Computed values

Calculations on Ca2HfTiSb4 in P2/m (1/1 superlattice) with DFT-r2SCAN yield an average nearest-neighbor distance around Ti (CN = 6) of 2.854 Å and an average nearest-neighbor distance around Hf (CN = 6) of 2.908 Å.